DFT results

Compound	Case	Theory	Remark	Quadrupole coupling eQVzz/h of ⁶⁷Zn [MHz]	Net spin on the atom (in its Voronoi cell) [electrons]
B4 ZnO	N-on-O substitution (N_O), charge +2, spin 1/2, about Cs symmetry, nucleus: Zn with 4 O at 1.92 to 2.00 Å, 2.68 Å from the atom with the most spin	r2SCAN on HSE06 geometries	this charge is never the stable one	26.3	0.003